We ran hybrid DFT (HSE06) on an oxygen–vacancy defect pair (O_N–V_B) in h-boron nitride (No. 194) (at the measured lattice, charge -1, spin 1/2, about C2v symmetry, nucleus: N with 3 B at 1.44 to 1.49 Å, 2.47 Å from the atom with the most spin, mean of 2 alike) and found that its principal component of A(¹⁴N) with the smallest absolute value is 6.98 MHz, its intermediate-magnitude principal value of the ¹⁴N hyperfine tensor is 6.99 MHz, its principal ¹⁴N hyperfine coupling constant of largest magnitude is 10.9 MHz and its core polarisation term of the ¹⁴N isotropic HFCC is -1.05 MHz.
When an O atom (bonded to 1 Ga and 2 Zn at 1.80 to 1.98 Å) in amorphous 1:3:2 indium-gallium-zinc oxide (defect-free, quenched sample 8) is calculated with DFT (r2SCAN) (remark: such values missed their lab check; a learned potential made the glass), the ¹⁷O QCC (C_Q) is 4.50 MHz and the asymmetry parameter η of the electric field gradient tensor is 0.56.
We ran binary-encounter-Bethe (BEB) theory on Hartree-Fock orbitals with an ωB97M-V threshold on gaseous TiCl4(py) (name: tetrachloro(pyridine)titanium) (remark: not checked against measurements) and found that its σ_ion (total, electron impact, 12 eV) is 0.337 Å², its σ_ion (total, electron impact, 15 eV) is 2.85 Å², its σ_ion (total, electron impact, 20 eV) is 8.75 Å², its σ_ion (total, electron impact, 30 eV) is 17.2 Å², its σ_ion (total, electron impact, 50 eV) is 24.4 Å² and its σ_ion (total, electron impact, 70 eV) is 26.0 Å².
When W-site Bi in amorphous W39Si23N38 (mean over sites) is calculated with PBEsol on r²SCAN geometries (remark: not checked against measurements; a learned potential made the glass; some hops end in hardly any well; sites were chosen for an easy hop of the host's atom), the ΔE‡ for the hop into a neighboring W vacancy is 1.36 eV.
We ran ωB97M-V/C-PCM//B3LYP-D4 with no outer waters and a literature proton hydration energy on the loss of H⁺ from [Pt(C2H4NO2)(H2O)2]⁺ to give [Pt(C2H4NO2)(OH)(H2O)] in water (ligand, in any protonation state: glycinate) (remark: the same calculation in ωB97M-V/SMD missed its lab check) and found that its dissociation constant (pKa, 25 °C) is 0.4.
We ran r²SCAN on r²SCAN+rVV10 geometries on a surface Hf atom (bonded to 6 O, and to O of the adsorbate; 1.6 Å below the adsorbate-free surface's top heavy atom) beside the adsorbed product of the step O-H* + O-Ga(OH)2* → (O)2Ga(OH)* + H2O (earlier: GaMe3 binds at O-H and loses Me as CH4, then H2O replaces the grafted group's Me with OH, releasing CH4 (twice)) on hydroxyl-covered monoclinic HfO2(-111) with OH densities of 2.3 nm⁻² (terminal) and 2.3 nm⁻² (bridging) (coverage 0.76 per nm²) (remark: the product may have lower forms) and found that its Bader effective charge of hafnium in the ground state is 2.64 e and its Bader charge on core-ionised Hf, counting the hole's positive charge is 2.77 e.
When an O vacancy near the interface of SiO2 on Si(001) (5.9 Å into the amorphous SiO2 from interface 1, total charge 0, reaction: Si-Si + a free H atom → Si• + H-Si, or a bridge of H) is calculated with RPBE (remark: one path at one site in one model; the climb out of an intermediate well exceeds this barrier; more than one step, with one saddle converged; not checked against measurements), the activation barrier in the forward direction is 0.26 eV.
We ran DFT (r2SCAN) on an O atom (bonded to 4 Zn; 2.88 Å from the defect) at an O vacancy holding two H (charge 0; as two H on metals; the missing O was bonded to 3 In; nearest metals In at 1.9 Å, In at 2.3 Å, In at 2.4 Å, Zn at 3.2 Å and Zn at 3.3 Å) in a-InZnO (In:Zn = 1:1) (remark: such values missed their lab check; a learned potential made the glass; includes a lasting rearrangement of the glass) and found that its ¹⁷O QCC (C_Q) is 2.94 MHz and its asymmetry parameter η of the electric field gradient tensor is 0.47.